Calculated properties

GGA-PBEsol run on Cd2MgTe3 [Imm2, orthorhombic] finished: mean atomic volume = 33.9 A^3/atom
r2SCAN-L run on AlGaInN3 [I4mm, tetragonal] finished: mean atomic volume = 11.0 A^3/atom